Computed values

| formula | symmetry | case | functional | remark | result |
|---|---|---|---|---|---|
| intermetallic Zr2Co2In | P4/mbm, tetragonal | dilute limit of Si doping | r2SCAN | it replaces Co; with a chemical potential of -0.11 eV for the replaced atom | solution energy E_sol (elemental solute reference) -1.34 eV |
| rhombohedral lanthanum aluminate | - | lithium interstitial migration, charge state +1 | RPA+ on r²SCAN's orbitals | this method missed its lab check | barrier to long-range migration in 3D 0.62 eV |
| calcium silver antimonide CaAg4Sb2 | R-3m, rhombohedral | (10-11) surface plane, terminated by Ag over Ag and, on the other side, terminated by Sb over Ag | r2SCAN | - | mean specific surface energy 0.78 J/m²; mean direction-averaged surface stress (tensile positive) 0.8 N/m |
| Cu5O2(AsO4)2 | P-1 | (001) surface, ending in Cu over O | r2SCAN | - | site-projected magnetic moment of the outermost Cu atoms 0.54 Bohr magnetons |
| C8H12Li2N2O13 | P21/m, monoclinic | (10-1) surface plane, terminated by O over 2 H, from the bulk band edges | HSE06 | - | ionisation energy 8.05 eV |
| lanthanum gallium telluride LaGaTe2 | P21/m, monoclinic | vacancy on the tellurium sublattice, Wyckoff position 2e (0.72, 0.25, 0.93), at the chemical potential limit most favorable to the defect | r²SCAN+rVV10 with HSE06 band edges | - | defect formation energy ΔHD,q (q = -4, EF = EV) 7.10 eV |
| SrLaAuTe2S | Cmcm, orthorhombic | (100) surface plane, terminated by SrLaAuTe2S over SrLaAuTe2S, from the bulk band edges | HSE06 | - | E_vac − E_CBM 3.15 eV |
| BAs | - | Cl migration by the interstitial mechanism, zinc-blende, charge -1 | CCSD(T) embedded in RPA+ | this method missed its lab check | barrier to long-range migration in 3D 1.76 eV |